Formula & Space group & Method & Remark & Energy per atom referenced to the Pnnm structure [meV atom⁻¹] \\
\hline
InS (indium monosulfide) & #225 & SCAN & doubtful: it includes the strain energy of another functional's geometry & 174.3 \\